DFT results

With rev-vdW-DF2, we obtain for N2H4(ads) → NH2NH(ads) + H(ads) on Ru(0001) at a F precoverage of 11.8 nm⁻² (cell cross-section 1.02 nm^2) (remark: not checked against measurements) a ΔE_rxn (species adsorbed separately) of 1.04 eV.
With DFT (PBEsol), we obtain for the solute Mn on the (110) surface of W (Im-3m) (unreconstructed, with the step along [1-11], on the vicinal (5 4 -1) surface with terraces 11.6 Å wide, one Mn per 8.2 Å of step, with Mn in place of a top-layer W atom in the terrace's middle) (remark: converged only to about 0.04 eV) a ΔΦ relative to the clean surface of -0.01 eV.
With ωB97M-V//ωB97X-D3(BJ), we obtain for rearranged Mn(SiH3)(CO)4⁺ → Mn(CO)4⁺ + SiH3 (gas phase) (remark: not checked against measurements; far from the other functionals; a ground state's spin is unsure) a 0 K dissociation energy of 1.64 eV.
Calculations on a neutral Bi atom on Si's site in (110) face of silicon capped with chlorine atoms (periodic surface cell, 1.25 nm²) with HSE06-D3(BJ)//r²SCAN+rVV10 (remark: r2SCAN+rVV10 missed its lab check; includes the strain of a crowded layer; its electronic state is in doubt) yield a surface segregation energy from the 6th atomic layer, negative if favorable of -0.04 eV, a ΔE_seg from layer 6 to layer 2, negative when the atom prefers layer 2 of 0.11 eV, an energy change on moving the atom from the sixth layer to the third layer of 0.03 eV, an energy change on moving the atom from the sixth to the fourth layer of -0.03 eV and an energy of segregation from the sixth to the first atomic layer, with the Cl on the top-layer site released as ½ Cl2 gas (negative if favourable) of -0.11 eV.
With hybrid DFT (HSE06), we obtain for Li on Ga's site next to interstitial H in beta-Ga2O3 (C2/m) (charge +1, spin 1, on the Ga site with 4 O at a mean 1.84 Å, about Cs symmetry, nucleus: Ga with 6 O at 1.93 to 2.07 Å, 2.0 Å from the atom with the most spin, mean of 2 alike) (remark: the isotropic part lacks core polarization) a gallium-69 hyperfine parameter along the principal axis of weakest coupling of -29.0 MHz, a ⁶⁹Ga principal hyperfine coupling constant (second largest in magnitude) of -29.2 MHz and a largest-magnitude principal value of the ⁶⁹Ga hyperfine tensor of -29.8 MHz.
With r²SCAN on HSE06 geometries, we obtain for the hydrogen-germanium pair (H(i)–Ge(Y)) in cubic Y2O3 (charge state -1, total spin 1/2, Y site with CN = 6 (avg. Y–O 2.28 Å), point group ≈ C1) (remark: this charge is never the stable one) a total spin-up minus spin-down population of the Ge atoms of 0.44 electrons, a total spin-up minus spin-down population of the H atoms of 0.14 electrons, a total spin-up minus spin-down population of the O atoms of 0.30 electrons and a total spin-up minus spin-down population of the Y atoms of 0.12 electrons.
Calculations on interstitial O in amorphous InGaZnO4 (at a site where it rests at charge 0 as a peroxide ion, with O bonded to Ga at 1.98 Å, Zn at 2.23 Å, In at 2.25 Å, and O bonded to Ga at 1.97 Å, Zn at 2.43 Å) with DFT (r2SCAN) (remark: a learned potential made the glass; not checked against measurements, and a related check on crystals missed; a single hole may be bound too weakly; one site in one model) yield a (2-/-) CTL above the VBM of 0.31 eV.
Calculations on the Ni(PF3)4 adsorbate on the NiSi(111) slab with mixed Ni–Si termination and a pre-existing I adlayer of 3.9 atoms/nm² (cell cross-section 1.54 nm^2) with rev-vdW-DF2 yield a d(Ni–P) in the adsorbate of 2.10 angstrom and a d(F–P) in the adsorbate of 1.58 angstrom.
Calculations on NbN (#225) (stretched along [111] with all other stress components relaxed to a constant 2 GPa hydrostatic tension, stress and strain in excess of their hydrostatic values) with DFT (r2SCAN) (remark: in r2SCAN the structure is unstable, or nearly so, even before it's strained) yield a volume change at 30% tensile strain of 10.6 %, a volume change at 32.5% tensile strain of 12.1 %, a volume change at 35% tensile strain of 13.8 %, a volume change at 37.5% tensile strain of 15.7 %, a volume change at 40% tensile strain of 17.6 % and a volume change at 42.5% tensile strain of 19.4 %.
With transition-state theory on RPBE//r²SCAN+rVV10, we obtain for the etch step (*O)ZrF3 + HCl(g) → *OH + ZrClF3(g) (HCl breaking the last Zr-O back bond; once the site has reacted with 2 HF; Zr in place of the reacting Si atom; the site also has a dative bond to *OH) on α-cristobalite SiO2(101) slab terminated by 4.9 single Si–OH groups per nm² of surface (supercell cross-section 1.63 nm²) (remark: r2SCAN+rVV10 missed its lab check on barriers) a log10 reaction rate (s⁻¹ per free site, from gas, 1 Torr, 25 °C) of -14.3, a log10 reaction rate (s⁻¹ per free site, from gas, 1 Torr, 250 °C) of -7.3 and a log10 reaction rate (s⁻¹ per free site, from gas, 1 Torr, 600 °C) of -3.5.
Calculations on the transition state of the gas-phase reaction Mo(CO)5 + Si(OH)3(Si(OH)3) → Mo(Si(OH)3)2(CO)5 (singlet path; second reactant: a molecular model of an oxygen vacancy, which is an Si-Si bond; surface modeled: silica) with ωB97X-V yield an imaginary frequency magnitude of 88 cm-1 and a Hirshfeld fragment charge (first reactant) of -0.04 e.
Calculations on the silicon-cadmium pair (Si(Ga)–Cd(Ga)) in GaN (lowest-energy structure taken separately for each charge) with hybrid DFT (HSE06) (remark: not checked against measurements) yield a Fermi level above E_V at which the stable charge state changes between +1 and 0, for a hydrostatic volume change of -1.5% of 0.148 eV, a Fermi level above E_V at which the stable charge state changes between +1 and 0, for a hydrostatic volume change of +1.5% of 0.165 eV, a (+1/0) charge transition level above the VBM at -2% biaxial strain in the (001) plane of 0.137 eV, a (+1/0) charge transition level above the VBM at +2% biaxial strain in the (001) plane of 0.067 eV, a thermodynamic transition level (+1/0) relative to the valence band maximum, uniaxial stress along [100] giving -1% strain, energetically preferred orientation of 0.139 eV and a thermodynamic transition level (+1/0) relative to the valence band maximum, uniaxial stress along [100] giving +1% strain, energetically preferred orientation of 0.150 eV.
With DFT (PBEsol), we obtain for the band of the Si-Cl stretch of Cl bonded to Si (mixed with the Mo-Si stretch of Si bonded to three Cl and Mo; one mode per cell) at the reacting site after the step SiCl4 → SiCl3* + Cl* on bare Mo(110) (1.1 nm² cell) (remark: such values missed their lab check in r2SCAN+rVV10; the product may have lower forms) a harmonic vibrational frequency of 540 cm-1.
Calculations on diffusion of the pair of substitutional O and a vacancy on N sites along the (10-12) twin boundary in WC-type TaN with RPBE (remark: not checked against measurements) yield a migration activation energy E_a,m parallel to [10-1-1] of 4.47 eV.
With hybrid DFT (HSE06), we obtain for the nitrogen interstitial in GaAs (in the lowest-lying minimum on its diffusion path) (remark: the same calculation in r2SCAN missed its lab check) a minimum eigenvalue of the elastic dipole tensor P(q = -1), electron chemical potential at the VBM (positive for a defect that expands the host) of -1.1 eV, an intermediate principal value of the force dipole tensor (elastic dipole, positive for dilation of the crystal) in the -1 charge state, E_F at the valence band top of 4.1 eV and an elastic dipole tensor, max. principal value (q = -1, E_F at VBM, > 0 for expansion) of 11.3 eV.
Calculations on selenium substituting for fluorine in rutile MgF2 (#136) with r²SCAN with HSE06 band edges (remark: such peaks were too low in GaN; this method missed its lab check on levels) yield a peak emission energy E_em for hole capture at charge -1 (if radiative) of 3.84 eV.